First-principles data

Calculations on arsenic at the phosphorus position (site 3 of 3) in Ni4La2GeP3 in Cmm2 (on 1 of 9 sublattice sites) with MACE-MPA-0 (machine-learned potential) yield an energy of substitution of 0.47 eV.